1. RuTi (Pm$\bar{3}$m), interstitial chlorine (Cl$_{\mathrm{i}}$) diffusion, highest-energy TS for 3D migration, Cl coordination: 3 Ru + 2 Ti: r2SCAN meta-GGA shortest chlorine-ruthenium distance 2.11 angstrom, shortest chlorine-titanium distance 2.13 angstrom, d(Cl–nearest ideal Ru site) 1.51 angstrom, site-to-site distance d for the Cl jump 2.17 angstrom